Calculated properties

orthorhombic HfTa3C4 (space group Cmmm)
functional: DFT (PBEsol)
density: 14.25 g/cm3
energy relative to the most stable decomposition products: -1 meV per atom
DOS at EF: 0.30 per eV per atom

rhombohedral Tl2Ca3I8 (space group R-3m)
functional: the Bethe-Salpeter equation (on r2SCAN's bands)
Eb^BSE (lowest singlet exciton): 0.667 eV
E(first bright exciton) − E(S1): 0.000 meV
energy of the first non-dark singlet exciton relative to the lowest singlet: 0.000 meV
first bright exciton's total oscillator strength: 2.31 per nm³
oscillator strength of the first bright exciton along its strongest polarization direction: 3.47 per nm³
exciton singlet–triplet splitting: 439.4 meV

hexagonal V4AlGeC2 (space group P-6m2), gap: HSE06, wavelength: 193, period: 100, width: 30, height: 150
functional: r2SCAN, with independent particles
film refractive index at 193 nm: 2.00
extinction coefficient k of the film at 193 nm: 3.04

HgZn3Te4 (space group Pmn21)
functional: HSE06 hybrid DFT
calculated min. direct gap: 1.65 eV

tetragonal Ba2NpMoO6 (space group I4/m)
functional: r2SCAN+U
calculated VBM–CBM gap: 0.94 eV

triclinic Gd3CuO6 (space group P-1)
functional: r2SCANh
calculated min. direct gap: 2.20 eV
calculated E_gap with SO coupling: 1.87 eV
density: 7.88 g/cm3
energy relative to the most stable decomposition products: 24 meV per atom

rhombohedral Dy2GeI2 (space group R-3m)
functional: HSE06+D3
heat of formation: -1.42 eV atom⁻¹

Mn3Co4Ga (space group I4/mmm), (114) surface
functional: r2SCAN meta-GGA
E_vac − EF: 4.52 eV

cubic GaZr4Se8 (space group F-43m)
functional: r2SCAN+rVV10
cell volume per atom: 24.3 Å³/atom

orthorhombic Ba4Ag3In (space group Pmm2)
functional: r2SCAN meta-GGA
heat of formation: -0.32 eV atom⁻¹

Sc6Fe2Cd (space group Immm)
functional: r2SCAN, with a core hole
mean Sc 2p3/2 core-level binding energy from core-hole calculations: 398.21 eV
span of 2p3/2 XPS binding energies over all scandium sites: 0.22 eV

rhombohedral Rb4CdCl6 (space group R-3c)
functional: perturbation theory (r2SCAN)
electronic relative permittivity εel provided to AMSET: 2.5